DFT results

According to DFT-r2SCAN, cubic Pu₃Al intermetallic in Pm3̄m has an average Al 2p3/2 screening shift of 0.00 eV.

At the DFT-r2SCAN level, monoclinic NaCu₃Al₉ intermetallic in C2/m shows an average Al 2p3/2 screening shift of -0.01 eV.